Simulation summary

Calculations on Ti2SiO6 (space group #9) with r2SCAN (remark: doubtful: it includes the strain energy of another functional's geometry) yield an alloy formation enthalpy from the C2/c parent compounds SiO2 and TiO2 of 9.656 meV atom⁻¹.